TM predicts that Ti3Fe4Ga (P4/mmm) (+3% biaxial strain in the (001) plane) (remark: doubtful) has a N(E) within ~0.2 eV of EF of 0.607 states/eV per atom. MS-B86bl gives Fe4NiGa2 (R-3m, rhombohedral) (biaxial ε∥ = -1.5%, (0001) plane) a N(E) within ~0.2 eV of EF of 0.479 states/eV per atom, a near-EF spin polarization of 2.28 % and a maximum spin magnetic moment on a single atom of 2.312 Bohr magnetons.